CeCoSb2 (space group P4/nmm) was studied in r2SCAN, where its volume per atom equals 23 Å³ per atom. F6IrRa (space group R-3) was studied in r2SCAN, where its effective density of states in the valence band at 300 K equals 1.8e+21 cm⁻³, its energy separation to the next valence band of the same spin equals 0.00 eV and its absolute energy difference between the majority- and minority-spin VBMs equals 0.26 eV. C8H24Cu5N34 (space group P-1) was studied in r²SCAN+rVV10, where its B_0 equals 17 GPa. K3CuCd2F9 (space group C2/m) was studied in r²SCAN+U, where its principal EFG component V_zz at the Cu site equals 28.4 ×10²¹ V/m², its electric field gradient asymmetry η at the copper nucleus equals 0.01, its magnitude of e²qQ/h at the Cu site equals 151 MHz, its highest Cu NQR frequency equals 75.6 MHz, its principal EFG component V_zz at the Cd site equals 3.23 ×10²¹ V/m² and its electric field gradient asymmetry η at the cadmium nucleus equals 0.50. Within r²SCAN+rVV10, C16H12CoO6 (space group P21/c) is found to have an effective electron mass at 3° to the [101] direction of 1.0 m_0, an electron effective mass along [010] of 3.7 m_0 and an effective electron mass at 21° to the [10−1] direction of 16 m_0. Within r2SCAN, PtRhV (space group Cmcm) is found to have an Im ε_inter at ħω = 3 eV of 27 and an Im ε_inter at ħω = 5 eV of 8.1. Within r2SCAN, Ce2NbWN6 (space group P21/c) is found to have a mean Bader charge on cerium atoms of 2.09 e, a mean Bader charge on niobium atoms of 2.42 e, a mean Bader charge on tungsten atoms of 2.56 e and a mean Bader charge on nitrogen atoms of -1.53 e. Within r2SCAN, Sc3Te2 (space group Pnma) is found to have a modulus of rigidity of 45.2 GPa, an elastic modulus of 113 GPa, a ν of 0.25, a volumetric mass density of 5.43 g/cm^3, a bulk modulus B of 74.7 GPa and an elastic anisotropy index Aᵁ of 0.18. Within HSE06, CaO3Zr (space group R3c) is found to have a calculated direct band gap of 6.18 eV and a calculated fundamental gap including spin–orbit effects of 6.03 eV. Cl6CsNaTh (space group P-31c) was studied in r²SCAN+rVV10, where its highest Cl NQR frequency equals 2.56 MHz. C18H14F2N2Si (space group P-1) was studied in r²SCAN+rVV10, where its N 2p PDOS per atom integrated over occupied states equals 3.2, its centre of gravity of the occupied N 2p states with respect to the top of the valence band equals -4.36 eV, its H 1s PDOS per atom integrated over occupied states equals 0.7, its centre of gravity of the occupied H 1s states with respect to the top of the valence band equals -5.35 eV, its Si 3p PDOS per atom integrated over occupied states equals 1.2 and its centre of gravity of the occupied Si 3p states with respect to the top of the valence band equals -4.75 eV. Sn-119 Moessbauer spectrometry of SbSnSr (space group Cmcm) was studied in r²SCAN+rVV10, where its δ(Sn) relative to CaSnO3 or SnO2 equals 2.48 mm/s, its quadrupole splitting ΔE_Q of Sn equals -1.05 mm/s, its principal EFG component V_zz at the Sn site equals 12.4 ×10²¹ V/m² and its electric field gradient asymmetry η at the tin nucleus equals 0.41. Within r2SCAN, MgIr6Ga5 (space group Cmmm) is found to have an Im ε_inter at ħω = 3 eV of 14 and an Im ε_inter at ħω = 5 eV of 7.0. Within r2SCAN, triclinic As3Ca5FO12 apatite is found to have a second-order elastic constant C45 of 4.1 GPa, a second-order elastic constant C46 of -2.9 GPa and a second-order elastic constant C56 of -5.5 GPa. La4GaGe2 (space group I-42d) was studied in r2SCAN, where its La–Ge nearest-neighbor distance equals 3.09 Å and its La–Ga nearest-neighbor distance equals 3.12 Å. C11H15ClN2O3S (space group P-1) was studied in r²SCAN+rVV10 shifted to the HSE06 gap, where its direct-transition absorption onset at α = 1 × 10⁴ cm⁻¹ equals 4.49 eV, its calculated onset energy in excess of the band gap E_g equals 0.02 eV, its direct-transition absorption onset at α = 10 × 10⁴ cm⁻¹ equals 4.49 eV, its α_dir(589 nm) equals 0.00 per μm and its ideal solar cell efficiency for a 0.5 μm thick absorber with direct absorption only equals 0.0 %. BrClRh2Te2 (space group Cm) was studied in r²SCAN+rVV10, where its convex hull distance ΔE_hull equals 3 meV per atom, its cohesion energy equals 3.86 eV per atom, its volumetric mass density equals 6.59 g/cm^3 and its spin-orbit-corrected formation energy per atom equals -0.611 eV per atom. Within r²SCAN+U, AgFeGe2O6 (space group C2/c) is found to have a mean Bader charge on silver atoms of 0.71 e, a mean Bader charge on iron atoms of 1.99 e, a mean Bader charge on germanium atoms of 2.50 e and a mean Bader charge on oxygen atoms of -1.28 e. CoNi3Si4Y2 (space group P-4m2) was studied in r2SCAN, where its net magnetization equals 0.0 μB per atom. In2SnBi (space group P4mm) was studied in r²SCAN+rVV10, where its reflectance at 450 nm equals 86 %, its reflectance at 550 nm equals 84 %, its reflectance at 633 nm equals 82 % and its reflectance at 650 nm equals 83 %. Within r²SCAN + SOC, C26H36N2O10Zn (space group C2) is found to have a spin-splitting energy ΔE (VB) of 0.00 meV and a conduction-band spin splitting Δ_c of 0.00 meV. Within r2SCAN, Ag7S5 (space group C2/m) is found to have an ε′(633 nm) of -1.1 and an Im(ε) at 633 nm of 3.0. Within r²SCAN+U, CsBe2PuF8 (space group C2) is found to have a net magnetization of 0.4 μB per atom. C13H7F4N (space group Pc) was studied in r²SCAN+rVV10, where its mean Bader charge on carbon atoms equals 0.26 e, its mean Bader charge on hydrogen atoms equals 0.09 e, its mean Bader charge on nitrogen atoms equals -1.29 e and its mean Bader charge on fluorine atoms equals -0.68 e. HgS2Zn (space group I-42d) was studied in r2SCAN, where its modulus of rigidity equals 23.8 GPa, its elastic modulus equals 63.8 GPa, its ν equals 0.34, its volumetric mass density equals 6.09 g/cm^3, its bulk modulus B equals 68.1 GPa and its elastic anisotropy index Aᵁ equals 1.0. LaNiZn4 (space group P-6m2) was studied in r2SCAN, where its second-order elastic constant C11 equals 135 GPa, its second-order elastic constant C12 equals 67.1 GPa, its second-order elastic constant C13 equals 67.0 GPa, its second-order elastic constant C33 equals 162 GPa and its second-order elastic constant C44 equals 50.6 GPa. Cl6HgKNi (space group C2) was studied in r²SCAN+U+rVV10, where its conduction-band density-of-states effective mass equals 4.0 m_0, its effective density of states in the conduction band at 300 K equals 2e+20 cm⁻³, its energy distance to the next-lowest conduction band with the same spin orientation equals 3.69 eV, its energy distance to the bottom of the conduction band of opposite spin equals 3.06 eV, its valence-band hole effective mass equals 5.0 m_0 and its hole density-of-states effective mass equals 3.4 m_0. C13H8O3S (space group C2/c) was studied in r²SCAN+rVV10, where its C–H nearest-neighbor distance equals 1.08 Å, its C–O nearest-neighbor distance equals 1.22 Å, its C–C nearest-neighbor distance equals 1.38 Å and its O–S nearest-neighbor distance equals 1.45 Å. Within r²SCAN+rVV10 shifted to the HSE06 gap, Br2CsS (space group C2) is found to have a refractive index at 589 nm in a direction 25° from the a axis of 1.71, a b-axis refractive index at 589 nm of 1.89 and a n(589 nm) at 24° from c of 2.59. Br6InLi2Sb (space group R-3) was studied in HSE06, where its calculated bandgap equals 2.4 eV. Within r2SCAN, Al2Ir3Mg (space group Cmmm) is found to have an unscreened Drude ħω_p of 6.32 eV, a smallest principal Drude plasma energy ħω_p of 6.10 eV, a lowest plasmon energy of 20.03 eV, a fraction of incident sunlight absorbed by an opaque specimen of 42 %, a visible light transmittance of a 10 nm film of 32 % and a width of the energy range where the principal components of Re ε differ in sign of 0.00 eV. Within r²SCAN+rVV10, GaSe3Si (space group C2/m) is found to have a conduction-band density-of-states effective mass of 2.0 m_0, an effective density of states in the conduction band at 300 K of 7e+19 cm⁻³, an energy offset of the second conduction band from the first of 0.18 eV, a valence-band hole effective mass of 0.88 m_0, a hole density-of-states effective mass of 1.5 m_0 and an effective density of states in the valence band at 300 K of 4.6e+19 cm⁻³.